TiN(111) + 1 ML O (next-layer N sites) + 1/3 ML H (on O), reaction Ru(tmm)(CO)3 → Ru(tmm)(CO)2* + CO (Ru(tmm)(CO)3 = tricarbonyl(trimethylenemethane)ruthenium) at a full inhibitor layer of 3-hexyne (bound by hexyne + H* → C6H11*; 3.1 per nm²), 1.62 nm² supercell, gas pressure 10 Pa | transition-state theory on r2SCAN+rVV10 (remark: not checked against measurements; from a constrained structure, not a true saddle; with estimated vibrations) | log10 of the first-order pre-exponential factor for reaction of the adsorbed species in s⁻¹ at 250 °C 13.3 | log10(k/s⁻¹) from the adsorbed state at 250 °C -41.7
bare W(110), reaction HfCp(OMe)3 → Hf(C5H5)(OMe)2* + OMe* (HfCp(OMe)3 = (cyclopentadienyl)trimethoxohafnium) at a full inhibitor layer of butanethiol (bound by BuSH → C4H9S* + ½ H2; 6.1 per nm²), 1.48 nm² cell, gas at 10 Pa | transition-state theory on r2SCAN+rVV10 (remark: not checked against measurements; from a constrained structure, not a true saddle; the inhibitors move aside, over an unknown barrier; with estimated vibrations) | log10 of the first-order pre-exponential factor for reaction of the adsorbed species in s⁻¹ at 250 °C 8.2 | log10(k/s⁻¹) from the adsorbed state at 250 °C -66.2
clean (0001) surface of ruthenium, reaction [C6H17N2Si]* + CoCp2 → C5H5* + [C6H17N2Si]Co(C5H5)* (CoCp2 = bis(cyclopentadienyl)cobalt) at a full inhibitor layer of bis(dimethylamino)dimethylsilane (bound by SiMe2(NMe2)2 → SiC6H17N2* + ½ H2; 1.9 per nm²), 1.57 nm² supercell, gas pressure 10 Pa | transition-state theory on r2SCAN+rVV10 (remark: not checked against measurements; from a constrained structure, not a true saddle; with estimated vibrations) | log10 of the first-order pre-exponential factor for reaction of the adsorbed species in s⁻¹ at 250 °C 11.7 | log10(k/s⁻¹) from the adsorbed state at 250 °C -9.5
amorphous HfO2 with 6.7×10¹⁴ OH/cm², reaction O-H* + HfCp(NMe2)3 → O-Hf(C5H5)(NMe2)2* + HNMe2 (HfCp(NMe2)3 = (cyclopentadienyl)tris(dimethylamido)hafnium) at a full inhibitor layer of octylphosphonic acid (bound by OctPO3H2 + OH* → PC8H17O3* + H* + H2O; 5.0 per nm²), less one molecule per cell,, 1.19 nm² supercell, gas pressure 10 Pa | transition-state theory on r2SCAN+rVV10 (remark: not checked against measurements; from a constrained structure, not a true saddle; one patch of a glass that a learned potential made; the reference layer relaxed to a lower form; with estimated vibrations) | log10 of the first-order pre-exponential factor for reaction of the adsorbed species in s⁻¹ at 250 °C 8.1 | log10(k/s⁻¹) from the adsorbed state at 250 °C -63.5